At the r2SCAN+rVV10 level, AlMe2(OiPr) adsorbed on bare monoclinic ZrO2(-111) (molecularly adsorbed at 0.75 per nm²) shows a shortest adsorbate–surface O–Zr distance of 2.18 Å, a shortest adsorbate–surface Al–O distance of 1.81 Å, a largest Δd(Al-O) on adsorption of 0.136 Å, a largest Δd(Al-C) on adsorption of 0.027 Å and a largest Δd(C-O) on adsorption of 0.027 Å.